First-principles data

polar orthorhombic (Pca21) ZrO2 with Ni on 3.12% of the cation sites and compensating vacancies on 1.56% of the O sites, stress-free, one quasi-random Zr31NiO63 cell, single domain, axis 1 the long one and 3 along the polarization as counted from fluorite
functional: LDA
remark: not checked against measurements
piezoelectric strain coefficient d33: -3.1 pm/V
piezoelectric strain coefficient d31: -0.4 pm/V
piezoelectric strain coefficient d32: -2.9 pm/V
piezoelectric strain coefficient d15: -1.6 pm/V
piezoelectric strain coefficient d24: 9.4 pm/V
d33,f (clamped film, along c): -4.26 pm/V

wurtzite-type AlN with scandium substituted on 12.5% of the cation sites, unstressed single-domain crystal, disorder represented by a single Al₄₂Sc₆N₄₈ quasirandom cell
functional: r2SCAN+rVV10
piezoelectric strain coefficient d33: 8.6 pm/V
piezoelectric strain coefficient d31: -3.4 pm/V
piezoelectric strain coefficient d15: -2.6 pm/V
d33,f (clamped film, along c): 5.96 pm/V

wurtzite Al₀.₆₇Sc₀.₃₃N co-doped with Ca (8.33% of cation sites) and Si (8.33% of cation sites), unstressed single-domain crystal, disorder represented by a single Al₂₄Sc₁₆Si₄Ca₄N₄₈ quasirandom cell
functional: HSE06
remark: the same calculation in r2SCAN+rVV10 missed its lab check
piezoelectric strain coefficient d33: 23.3 pm/V
piezoelectric strain coefficient d31: -8.5 pm/V
piezoelectric strain coefficient d15: -2.7 pm/V
d33,f (clamped film, along c): 12.30 pm/V

polar orthorhombic (Pca21) Hf0.5Zr0.5O2 with S on 3.12% of the anion sites, unstressed, one Hf₁₆Zr₁₆O₆₂S₂ special quasi-random structure, single-domain, long axis labelled 1, positive 3 along the polarization relative to the fluorite parent phase
functional: r2SCAN
remark: not checked against measurements
piezoelectric strain coefficient d33: -2.2 pm/V
piezoelectric strain coefficient d31: -2.8 pm/V
piezoelectric strain coefficient d32: -2.8 pm/V
piezoelectric strain coefficient d15: -2.9 pm/V
piezoelectric strain coefficient d24: 9.1 pm/V
d33,f (clamped film, along c): -4.02 pm/V

polar o-phase (Pca21) Hf₀.₅Zr₀.₅O₂ containing uncompensated O vacancies at a site concentration of 4.69%, unstressed, one Hf₁₆Zr₁₆O₆₁ special quasi-random structure, single-domain, long axis labelled 1, positive 3 along the polarization relative to the fluorite parent phase
functional: PBEsol
remark: not checked against measurements
piezoelectric strain coefficient d33: -4.9 pm/V
piezoelectric strain coefficient d31: -1.0 pm/V
piezoelectric strain coefficient d32: -2.0 pm/V
piezoelectric strain coefficient d15: -2.1 pm/V
piezoelectric strain coefficient d24: 8.4 pm/V
d33,f (clamped film, along c): -6.06 pm/V

wurtzite Al0.67Sc0.33N with Ga on 33.3% of the cation sites, stress-free, one quasi-random Sc16Al16Ga16N48 cell, single domain
functional: r2SCAN+rVV10
remark: this method missed its lab check
piezoelectric strain coefficient d33: 16.6 pm/V
piezoelectric strain coefficient d31: -6.3 pm/V
piezoelectric strain coefficient d15: -2.9 pm/V
d33,f (clamped film, along c): 9.35 pm/V

Sr-doped polar orthorhombic Hf₀.₅Zr₀.₅O₂ (Pca2₁) with Sr on 6.25% of cation sites and charge-compensating vacancies on 3.12% of O sites, unstressed, one Hf₁₅Zr₁₅Sr₂O₆₂ special quasi-random structure, single-domain, long axis labelled 1, positive 3 along the polarization relative to the fluorite parent phase
functional: HSE06
remark: not checked against measurements
piezoelectric strain coefficient d33: -1.6 pm/V
piezoelectric strain coefficient d31: -2.7 pm/V
piezoelectric strain coefficient d32: -3.5 pm/V
piezoelectric strain coefficient d15: -6.7 pm/V
piezoelectric strain coefficient d24: 4.9 pm/V
d33,f (clamped film, along c): -3.42 pm/V

Be/O co-substituted wurtzite Al₀.₆₇Sc₀.₃₃N (4.17% of cation sites Be, 4.17% of anion sites O), unstressed single-domain crystal, disorder represented by a single Al₃₀Sc₁₆Be₂N₄₆O₂ quasirandom cell
functional: HSE06
remark: the same calculation in r2SCAN+rVV10 missed its lab check
piezoelectric strain coefficient d33: 23.0 pm/V
piezoelectric strain coefficient d31: -8.2 pm/V
piezoelectric strain coefficient d15: -2.1 pm/V
d33,f (clamped film, along c): 12.78 pm/V

polar orthorhombic (Pca21) HfO2 with Sc on 3.12% of the cation sites and Nb on 3.12% of the cation sites, stress-free, one quasi-random Hf30ScNbO64 cell, single domain, axis 1 the long one and 3 along the polarization as counted from fluorite
functional: PBEsol
remark: not checked against measurements
piezoelectric strain coefficient d33: -1.9 pm/V
piezoelectric strain coefficient d31: -2.9 pm/V
piezoelectric strain coefficient d32: -1.9 pm/V
piezoelectric strain coefficient d15: -2.8 pm/V
piezoelectric strain coefficient d24: 7.7 pm/V
d33,f (clamped film, along c): -3.43 pm/V

wurtzite-type AlN with gallium substituted on 16.7% of the cation sites, unstressed single-domain crystal, disorder represented by a single Al₄₀Ga₈N₄₈ quasirandom cell
functional: r2SCAN+rVV10
remark: this method missed its lab check
piezoelectric strain coefficient d33: 4.4 pm/V
piezoelectric strain coefficient d31: -1.9 pm/V
piezoelectric strain coefficient d15: -2.8 pm/V
d33,f (clamped film, along c): 3.39 pm/V

wurtzite AlN with Ge on 6.25% of the cation sites and compensating vacancies on 2.08% of the cation sites, stress-free, one quasi-random Al44Ge3N48 cell, single domain
functional: r2SCAN+rVV10
remark: this method missed its lab check
piezoelectric strain coefficient d33: 5.6 pm/V
piezoelectric strain coefficient d31: -2.3 pm/V
piezoelectric strain coefficient d15: -2.7 pm/V
d33,f (clamped film, along c): 4.25 pm/V

Lu,Nb-codoped polar orthorhombic HfO₂ (Pca2₁) with 12.5% Lu and 12.5% Nb on the cation sites, unstressed, one Hf₂₄Lu₄Nb₄O₆₄ special quasi-random structure, single-domain, long axis labelled 1, positive 3 along the polarization relative to the fluorite parent phase
functional: LDA
remark: not checked against measurements
piezoelectric strain coefficient d33: -2.6 pm/V
piezoelectric strain coefficient d31: -2.0 pm/V
piezoelectric strain coefficient d32: -1.8 pm/V
piezoelectric strain coefficient d15: -2.1 pm/V
piezoelectric strain coefficient d24: 8.6 pm/V
d33,f (clamped film, along c): -3.95 pm/V

Mg/O co-substituted wurtzite AlN (2.08% of cation sites Mg, 2.08% of anion sites O), unstressed single-domain crystal, disorder represented by a single Al₄₇MgN₄₇O quasirandom cell
functional: LDA
remark: the same calculation in r2SCAN+rVV10 missed its lab check
piezoelectric strain coefficient d33: 6.2 pm/V
piezoelectric strain coefficient d31: -2.6 pm/V
piezoelectric strain coefficient d15: -3.2 pm/V
d33,f (clamped film, along c): 4.62 pm/V

polar orthorhombic (Pca21) HfO2 with Bi on 12.5% of the cation sites and compensating vacancies on 3.12% of the O sites, stress-free, one quasi-random Hf28Bi4O62 cell, single domain, axis 1 the long one and 3 along the polarization as counted from fluorite
functional: LDA
remark: not checked against measurements
piezoelectric strain coefficient d33: -4.1 pm/V
piezoelectric strain coefficient d31: -4.6 pm/V
piezoelectric strain coefficient d32: -4.9 pm/V
piezoelectric strain coefficient d15: -16.9 pm/V
piezoelectric strain coefficient d24: 8.0 pm/V
d33,f (clamped film, along c): -6.88 pm/V

Sc,V-codoped polar orthorhombic ZrO₂ (Pca2₁) with 3.12% Sc and 3.12% V on the cation sites, unstressed, one Zr₃₀ScVO₆₄ special quasi-random structure, single-domain, long axis labelled 1, positive 3 along the polarization relative to the fluorite parent phase
functional: r2SCAN+rVV10
remark: not checked against measurements
piezoelectric strain coefficient d33: -2.4 pm/V
piezoelectric strain coefficient d31: -4.8 pm/V
piezoelectric strain coefficient d32: -3.3 pm/V
piezoelectric strain coefficient d15: -5.1 pm/V
piezoelectric strain coefficient d24: 8.9 pm/V
d33,f (clamped film, along c): -4.73 pm/V

wurtzite-type Al₀.₇₅Sc₀.₂₅N with yttrium substituted on 2.08% of the cation sites, unstressed single-domain crystal, disorder represented by a single Al₃₅Sc₁₂YN₄₈ quasirandom cell
functional: LDA
remark: the same calculation in r2SCAN+rVV10 missed its lab check
piezoelectric strain coefficient d33: 19.6 pm/V
piezoelectric strain coefficient d31: -7.3 pm/V
piezoelectric strain coefficient d15: -3.2 pm/V
d33,f (clamped film, along c): 10.87 pm/V